DFT results

Formula	Symmetry	Functional	Electron-phonon coupling parameter λep	Σλ_ν/λ for the three lowest phonon branches (ν = 1–3) [%]	Superconducting critical temperature Tc [K]	Superconducting Tc from anisotropic theory [K]	Critical temperature Tc estimated with McMillan's equation [K]	Tc (Allen-Dynes) [K]
La3PbC	Pm-3m	DFT (r2SCAN)	0.73	23	3.6	4.6	4.2	4.3